With r2SCAN, we obtain for Ag3In8Ga in Pm-3m a compression modulus of 53 GPa.
Calculations on PtRh₂V₃ in Imma with r2SCAN yield a 44 component of the elastic stiffness tensor in Voigt notation of 140 GPa, a 55 component of the elastic stiffness tensor in Voigt notation of 193 GPa and a 66 component of the elastic stiffness tensor in Voigt notation of 142 GPa.
With r2SCAN+U, we obtain for DyMnO₃ in P6₃cm (remark: 4f levels left out) a ΔE_hull of 0.0 meV/atom, a mass per unit volume of 7.10 g/cm3 and a total mag. moment w/o 4f contribution of 1.33 μB per formula unit.
Calculations on GaGe₂Sc₂ in P4/mbm with r2SCAN (remark: elastically unstable) yield a 11 component of the elastic stiffness tensor in Voigt notation of 71.3 GPa, a 12 component of the elastic stiffness tensor in Voigt notation of 105 GPa, a 13 component of the elastic stiffness tensor in Voigt notation of 61.5 GPa, a 33 component of the elastic stiffness tensor in Voigt notation of 166 GPa, a 44 component of the elastic stiffness tensor in Voigt notation of 57.3 GPa and a 66 component of the elastic stiffness tensor in Voigt notation of 24.1 GPa.
Calculations on RuS₆V₃ in P1̄ with r2SCAN yield a Fermi-level density of states of 0.30 per eV per atom.
Calculations on GeSb₂TeY₄ in P2/m with r2SCAN+rVV10 yield an imaginary part of the interband dielectric function at 0.5 eV of 20, an imaginary part of the interband dielectric function at 0.75 eV of 10, an imaginary part of the interband dielectric function at 1 eV of 13, an imaginary part of the interband dielectric function at 1.25 eV of 12, an imaginary part of the interband dielectric function at 1.5 eV of 11 and an imaginary part of the interband dielectric function at 2 eV of 12.
With r2SCAN, we obtain for AgBaO₈Se₂ in P1̄ a nearest-neighbour Se–O distance of 1.63 Å, a nearest-neighbour Ag–O distance of 2.18 Å and a nearest-neighbour Ba–O distance of 2.91 Å.
Calculations on Cl₆Hg₂Zn in C2/c with r2SCAN+rVV10 yield a principal EFG component V_zz at the Zn site of -6.62 ×10²¹ V/m², a quadrupole asymmetry parameter for zinc of 0.28, a magnitude of the Zn quadrupole coupling constant of 19.5 MHz and a highest NQR transition frequency for Zn of 5.77 MHz.
Calculations on EuNi5 in P6/mmm with r2SCAN yield a shortest Ni–Ni distance of 2.41 Å and a nearest-neighbour Eu–Ni distance of 2.85 Å.
Calculations on SrMgBi2 in P4/nmm with r2SCAN+rVV10 yield a Drude plasma frequency of 4.27 eV, a root mean square (RMS) electron velocity on the Fermi surface of 8.97 ×10⁵ m/s, a ρλ of 39.5 ×10⁻¹⁶ Ω m², a ħω_p,min of 0.34 eV, a maximum plasma frequency of 5.22 eV and a figure of merit ρλ along the optimal transport axis of 27.1 ×10⁻¹⁶ Ω m².
With r2SCAN, we obtain for Ca2CoCu3Ge4 in P-4m2 a magnitude of the Co quadrupole coupling constant of 16.5 MHz and a highest NQR transition frequency for Co of 3.55 MHz.
Calculations on KO₃TiTl in C2/c with r2SCAN yield a heat of formation of -2.3 eV atom⁻¹.
With r2SCAN, we obtain for La5Ag4Au in P4/mmm a nearest-neighbour La–Au distance of 3.25 Å and a nearest-neighbour La–Ag distance of 3.28 Å.
Calculations on Mg₃Pd₄Y in P4/mmm with r2SCAN yield a ⟨V_Bader⟩(Y) of 14.2 Å^3, a ⟨V_Bader⟩(Mg) of 5.9 Å^3 and a ⟨V_Bader⟩(Pd) of 26.7 Å^3.
Calculations on Ti₄WZn₃ in P4/mmm with r2SCAN yield a heat of formation of -0.2 eV atom⁻¹.
With r2SCAN+rVV10, we obtain for Ce₃PaS₈Tl₃ in R3̄m a Tl 6s orbital occupancy per atom of 1.9, a centroid of the occupied Tl 6s PDOS (E_VBM = 0) of -5.45 eV, a Tl 6p orbital occupancy per atom of 0.8, a Ce 5d orbital occupancy per atom of 1.7, a Ce 4f orbital occupancy per atom of 1.2 and a centroid of the occupied Ce 4f PDOS (E_VBM = 0) of -0.56 eV.
With r2SCAN, we obtain for Al₃CuHf₃IrRh in P6̄ a 11 component of the elastic stiffness tensor in Voigt notation of 268 GPa, a 12 component of the elastic stiffness tensor in Voigt notation of 101 GPa, a 13 component of the elastic stiffness tensor in Voigt notation of 136 GPa, a 33 component of the elastic stiffness tensor in Voigt notation of 199 GPa and a 44 component of the elastic stiffness tensor in Voigt notation of 112 GPa.
Calculations on Ga₄O₉Sb₂ in Pbam with r2SCAN yield a m_e*[100] of 0.51 mₑ, an effective mass of electrons along the crystallographic c axis of 0.60 mₑ and an electron effective mass along [010] of 1.4 mₑ.
Calculations on Fe₄NbV in F4̄3m with r2SCAN yield an optical reflectivity R at 450 nm of 55 %, an optical reflectivity R at 550 nm of 58 %, an optical reflectivity R at 633 nm of 61 % and an optical reflectivity R at 650 nm of 62 %.
With r2SCAN, we obtain for Ga₈La₃Mg₃ in Immm a bare intraband plasma frequency ħω_p of 3.06 eV, a minimum principal-axis bare plasma energy ħω_p,min of 2.83 eV, a lowest plasmon frequency of 13.16 eV, a plasmonic quality factor −ε_1/ε_2 at 633 nm of 0.03, a percentage of solar radiation absorbed by an opaque slab of 38 % and a daylight transmittance of a 10 nm film of 16 %.
With r2SCAN+U+rVV10, we obtain for Cl₈Cu₂SnTl in P1̄ a ΔE_hull of 47 meV/atom, a mass per unit volume of 3.99 g/cm3 and an energy of formation including the spin-orbit interaction of -0.942 eV atom⁻¹.
With r2SCAN, we obtain for Au₂Ca₅Cd in I4/mcm a ⟨V_Bader⟩(Ca) of 17.5 Å^3, a ⟨V_Bader⟩(Au) of 42.0 Å^3 and a ⟨V_Bader⟩(Cd) of 63.1 Å^3.
With r2SCAN shifted to the HSE06 gap, we obtain for As₂Hf₂IrRh in Pm a n(589 nm) at 20° from c of 4.23, a refractive index at 589 nm in a direction 10° from the a axis of 4.24 and a refractive index along the b axis at 589 nm of 4.24.
With r2SCAN, we obtain for Ti2Ni2IrPdAl2 in P-4m2 a normalized volume derivative of the magnetic moment, (V/M)(dM/dV) of 2.81 and a bulk modulus −V(∂P/∂V) of 189 GPa.